DFT results

Calculations on a Hf atom (in C16H41HfN4; bonded to 4 N, and to O of the surface) of reacted Hf(NEt2)4 (turned into C16H41HfN4 (with H from the slab, on O)) on amorphous SiO2 with 4.1 OH per nm² (coverage 0.34 per nm²) with r2SCAN ΔSCF on r2SCAN+rVV10 geometries (remark: not checked against measurements; one small patch, and a learned potential made the glass; the surface is metastable, as it has a lower form; other products may be lower; less sure for a transition metal in a compound) yield a core-level Hf 4f7/2 binding-energy shift (relative to Hf bonded to 4 N in gaseous Hf(NEt2)4) of 0.58 eV, an initial-state part of the Hf 4f7/2 shift (relative to Hf bonded to 4 N in gaseous Hf(NEt2)4) of 1.03 eV and a final-state (screening) part of the Hf 4f7/2 shift (relative to Hf bonded to 4 N in gaseous Hf(NEt2)4) of -0.45 eV.
With LC-ωPBE-D3(BJ)/SMD//B3LYP-D4, we obtain for NH2OH-induced Sn-O bond rupture in the Sn(OH)3-OSn(OH)3 cluster model of SnO2 in aqueous media with the reagent's O as the donor atom (3 extra explicit H2O, [etchant] = 1 M, incoming ligand coordinates to the metal first) (remark: this method missed its lab check; no saddle was found, so a constrained structure stands in for it; includes the metal's uptake of water; the metal may hold too few waters; forms with a further bridge, which can be much lower, were left out) a G(TS4) − G(separated reactants) for Sn-O cleavage at 25 °C of -46.8 kJ mol⁻¹.
Calculations on polar orthorhombic ZrO2 (space group 29) with a cation-site Si fraction of 6.25% ((111)-oriented film at 0% epitaxial strain, biaxial, one Zr30Si2O64 special quasirandom structure, uniform switching in which polar layers become spacers and vice versa) with HSE06 on r2SCAN+rVV10 geometries yield a calculated bandgap (at the transition state) of 5.5 eV.
Calculations on an interstitial O2 molecule in amorphous In-Ga-Zn oxide (In:Ga:Zn = 2:1:2) (at a site beside a void where it rests at charge 0 as a triplet O2 molecule, with O bonded to Zn at 2.45 Å, and O bonded to no metal) with DD-PBE0 (remark: a learned potential made the glass; not checked against measurements, and a related check on crystals missed; one site in one model; includes a lasting rearrangement of the glass) yield an effective U parameter (correlation energy) of 0.42 eV.
With ωB97M-V/SMD//B3LYP-D4, we obtain for the aqueous cleavage of the Si-O bond of Si(OH)3-OC2H5 (a cluster model of deposited SiO2) by F⁻ (3 additional explicit water molecules, 1 M etchant, associative mechanism) (remark: this method missed its lab check; the change with temperature is unreliable) a largest free energy barrier at 80 °C measured from the reactants or any preceding minimum of 87.7 kJ mol⁻¹ and a log10 of the per-bond transition state theory rate in s⁻¹ at 80 °C in 1 M etchant of -0.1.
With HSE06 on r2SCAN geometries, we obtain for the nearest metal to an H on metal at an O vacancy holding one H (charge +1) in amorphous oxide of In and Ga in the atomic ratio 2:1 (remark: such values missed their lab check, which had only other elements; a learned potential made the glass; some sites include a lasting rearrangement of the glass) a mean absolute ¹¹⁵In NQCC (C_Q) for 4 sites occupied by In of 223 MHz, a smallest absolute ¹¹⁵In quadrupole coupling constant C_Q among 4 sites where the atom is In of 120 MHz, a maximum magnitude of the ¹¹⁵In quadrupolar coupling constant C_Q over 4 In sites of 302 MHz and a site-to-site variation in the absolute ¹¹⁵In quadrupole coupling constant C_Q (1σ, 4 indium sites) of 79 MHz.
Calculations on the nearest metal to an H on metal at an O vacancy holding one H (charge +1) in amorphous oxide of Ga and Zn in the atomic ratio 1:1 with HSE06 on r2SCAN geometries (remark: such values missed their lab check; a learned potential made the glass; some sites include a lasting rearrangement of the glass) yield a zinc-67 quadrupolar coupling magnitude C_Q averaged across 4 sites where the atom is zinc of 16.9 MHz, a smallest absolute ⁶⁷Zn NQCC (C_Q) of 4 sites with Zn in that position of 8.5 MHz, a maximum absolute nuclear quadrupole coupling constant C_Q of zinc-67 among 4 sites where that atom is zinc of 23.6 MHz and a 1σ width of the distribution of zinc-67 quadrupolar coupling (C_Q) magnitudes over 4 Zn sites of 6.2 MHz.
With ωB97M-V/SMD//B3LYP-D4, we obtain for the reaction H3PO4 + GaCl2(PH2)(H2O) → P(O)(OH)2(OGaCl2(H2O)) + PH3 in aqueous solution (non-ionized species at 1 mol·L⁻¹ in pure water, solvent not modeled explicitly) (remark: checked against only a few measurements) a Gibbs free energy of reaction at 25 °C of -40.7 kJ mol⁻¹ and an electronic energy change of the reaction of -47.3 kJ mol⁻¹.
Calculations on neutral Si–N hydrolysis of Si(NH2)F2-NHSiH3 (Si3N4 cluster model) in water (extra explicit H2O: 3, medium: pure water, mechanism: associative) with PBE0-D3(BJ)/SMD//B3LYP-D4 (remark: this method missed its lab check; the change with temperature is unreliable; probably overstates the barrier, as another protonated group would leave first; another path, with a much lower barrier, may be taken instead; ωB97M-V's Si-N barriers are far below those from measured etch rates) yield a lg(k/s⁻¹) per bond from Eyring theory in pure H2O at 80 °C of 4.6 and a lg(k/s⁻¹) per bond from Eyring theory in pure H2O at 160 °C of 5.7.
Calculations on the InSe/Ga2Te3 heterobilayer with polar α-In2Se3-type Ga2Te3 (InSe (1×1) on the four-coordinate face of the polar monolayer (1×1), the latter strained to match and polarized toward the interface) with HSE06 on r2SCAN+rVV10 geometries (remark: not checked against measurements) yield an E_CBM(InSe) − E_CBM(polar layer) of -0.169 eV and an E_CB of InSe on the vacuum scale (zero in the vacuum beneath the polar layer) of -4.955 eV.
Calculations on the reaction N-H* + HfCl4 → N-HfCl3* + HCl at a full inhibitor layer of benzotriazole (bound by benzotriazole + NH2* → C6H4N3* + NH3; 3.4 per nm²), less one molecule per cell, on a-Si3N4 surface bearing 4.3 NH2 groups and 4.3 NH groups per nm² (supercell area of 1.16 nm²) with rev-vdW-DF2//r2SCAN+rVV10 (remark: not checked against measurements; its edge-sharing tetrahedra may be unusually reactive; one patch of a glass that a learned potential made; the slab has a lower form) yield a reaction energy from the separated reactants to the separated products of 0.48 eV.
With PBEsol ΔSCF on r2SCAN+rVV10 geometries, we obtain for a C atom (bonded to N and 2 C; C-N 1.36 Å, C-C 1.39 to 1.41 Å) of intact adsorbed benzotriazole on bare Cu(111) (coverage 1.14 per nm²) (remark: not checked against measurements) a core-level C 1s binding-energy shift (relative to C bonded to N and 2 C in gaseous benzotriazole, 1.36, 1.39 and 1.41 Å from its heavy neighbours, after adding the adsorbate-free surface's work function) of -0.68 eV.
With rev-vdW-DF2, we obtain for the band of the scissor of OH2 bonded to Al (the lower in wavenumber of 2 such; 2 modes per cell) on OH/H2O-terminated AlN(0001) (3:1 ratio, all surface Al atoms capped) (simulation cell of 1.0 nm²) (remark: the slab has an unscreened polarization field) an intensity-weighted average harmonic wavenumber of 1496 1/cm.
Calculations on zinc- and hafnium-codoped wurtzite AlN, with 16.7% and 16.7% of cation sites occupied, respectively ((0001) film, ε_xx = ε_yy = -1%, single SQS cell (Al32Zn8Hf8N48)) with GGA-PBEsol (remark: the same calculation in r2SCAN+rVV10 missed its lab check) yield a high-frequency dielectric constant perpendicular to the c axis of 5.54 and an ε∞ (E ∥ c) of 5.81.
With HSE06, we obtain for O-site vacancy in 5:1 In:Zn amorphous oxide (cation atomic ratio) (structure 2, 174 atoms per cell, E_F = E_C, μ = ½E(O2)) (remark: a learned potential made the glass; not checked against measurements) an E_f + E_m (lowest formation energy, long-range migration barrier), q = +2 of 2.12 eV.
Calculations on a Zn atom (bonded to 4 O; 3.43 Å from the defect) at interstitial H (charge -1; as H on metal; nearest metals In at 1.8 Å, In at 2.0 Å, In at 2.8 Å, In at 3.0 Å and In at 3.4 Å) in amorphous In-Ga-Zn-O (In:Ga:Zn = 3:1:2) with LAK on r2SCAN geometries (remark: such values missed their lab check; a learned potential made the glass; usually not the lowest form at this charge; includes a lasting rearrangement of the glass) yield an electric quadrupole interaction constant C_Q(⁶⁷Zn) of 13.2 MHz.